DFT results

Crystal, Space group, Case, Functional, Calculated band gap [eV]
Y3SiC, Pm-3m, -, WC, 0.00
LaYO4, Cm, on the lattice of LuYO4, r2SCAN, 4.18
CaGa2Se2Te2, Cccm, -, TASK, 1.78
LiIrBi2O6, R3, -, HSE06, 0.00
CsKLi2Te2, P-3m1, -, HSE06, 3.32
BaZn2SiGe, Imm2, -, HSE06, 0.00
ZrTi2Nb6, Fmmm, -, rev-vdW-DF2, 0.00
Fr2AgBiCl6, Fm-3m, -, PBE0-1/3, 4.16